DFT results

With LAK, we obtain for a 2D sheet of silicon phosphide (isotropic in-plane strain of +2%) a mean electron effective mass of 0.29 electron masses.
With DFT (PBEsol), we obtain for AlGaMgO4 (space group R3m) (+2.4% biaxial strain in the (11-20) plane, other dimensions held) a mean electron effective mass of 0.29 electron masses.
Calculations on HfO8Zr3 (space group Amm2, No. 38) (-3% (001) biaxial strain) with DFT (PBE) yield a mean electron effective mass of 0.93 electron masses.
With DFT (PBE), we obtain for cadmium metastannate (space group R32, No. 155) (+2% (11-20) biaxial strain) (remark: doubtful: the gap is so narrow that the bands may be inverted) a mean electron effective mass of 0.13 electron masses.
Calculations on Al8As7Sb (space group Pm) (+2.4% uniaxial strain along [010], other dimensions held) with r2SCAN meta-GGA yield a mean electron effective mass of 0.31 electron masses.
Calculations on Ga3InO6 (space group Cm, No. 8) (+2% (010) biaxial strain) with DFT (PBEsol) yield a mean electron effective mass of 0.20 electron masses.
With DFT (PBEsol), we obtain for GeO4Si (space group P21, No. 4) (+0.75% (001) biaxial strain) a mean electron effective mass of 0.57 electron masses.
With revPBE+D3(BJ), we obtain for B1 strontium oxide a mean electron effective mass of 0.53 electron masses. Experiment gives it an electron mass of 0.77 m_e (polaron, Hall mobility).
Calculations on AlGa4InN6 (space group P3m1, No. 156) (uniaxial strain ∥ [0001]: -3%, transverse dimensions constant) with DFT (PBEsol) yield a mean electron effective mass of 0.19 electron masses.
With rev-vdW-DF2, we obtain for orthorhombic tin selenide (space group Pnma, No. 62) ([010] axis strained uniaxially by +2.25%) (remark: doubtful) a mean electron effective mass of 0.15 electron masses.
With r²SCAN+D3(BJ)-ATM, we obtain for HfO4Sn (space group Pmma, No. 51) (-4.5% (100) biaxial strain) a mean electron effective mass of 0.74 electron masses.
Calculations on BaPbZr2O6 (space group Pmm2) with DFT-LDA yield a mean electron effective mass of 0.66 electron masses.
With DFT (PBEsol), we obtain for tetragonal rutile tin dioxide (-0.75% (110) biaxial strain) a mean electron effective mass of 0.19 electron masses. In experiments on unstrained SnO2 (P42/mnm), the electron mass is 0.3 m_e (density-of-states).
With DFT (PBEsol), we obtain for tantalum pentoxide (space group Pmmn, No. 59) (+3% (100) biaxial strain) (remark: doubtful) a mean electron effective mass of 0.67 electron masses.
Calculations on Al5N6Sc (space group C2/m, No. 12) (uniaxial strain ∥ [010]: +2%, transverse dimensions constant) with DFT (PBEsol) yield a mean electron effective mass of 0.48 electron masses.
With LAK, we obtain for HfGeSi2O8 (space group I-4m2) (-3% biaxial strain in the (001) plane) a mean electron effective mass of 0.41 electron masses.
Calculations on AlInO3 (space group P63/mmc, No. 194) (+1.5% (0001) biaxial strain, out-of-plane dimension fixed) with DFT (PBEsol) yield a mean electron effective mass of 0.25 electron masses.
With PBE+D3(BJ), we obtain for HfS8Sn2Zr (space group Pm, No. 6) (-1% (001) biaxial strain) a mean electron effective mass of 0.70 electron masses.
With optB88-vdW, we obtain for Ge4S3Se5 (space group C2) (+2% biaxial strain in the (001) plane) (remark: doubtful) a mean electron effective mass of 0.83 electron masses.
Calculations on MoS2Se2W (space group Pm, No. 6) with DFT-LDA (remark: doubtful) yield a mean electron effective mass of 0.55 electron masses.
With DFT (PBE), we obtain for Al2O6ScY (space group P-3m1, No. 164) a mean electron effective mass of 0.42 electron masses.
With GFN1-xTB (tight binding), we obtain for GeN8Si4Sn (space group Pm, No. 6) ([100] axis strained uniaxially by +2.4%) a mean electron effective mass of 1.41 electron masses.
With DFT-LDA, we obtain for F12Li2TiW (space group R-3m, No. 166) (+3% (0001) biaxial strain) (remark: doubtful) a mean electron effective mass of 8.36 electron masses.
Calculations on Al2LaLuO6 (space group I-42m, No. 121) with PBE+D4 yield a mean electron effective mass of 0.66 electron masses.